Within MACE-MPA-0 (machine-learned potential), C1 N1 Ti1 W1 (space group No. 156) is found to have a C44 of 23.36 GPa and a VRH Poisson's ratio of 0.382.

Neutral Al_Mo (site 2 of 3) in Al2 C2 Mo3 Ti1 (space group No. 156) (supercell size: 32 atoms) was studied in DFT-PBEsol, where its average outward displacement of the defect's nearest neighbors equals -0.028 angstrom and its largest host-atom relaxation distance equals 0.055 angstrom.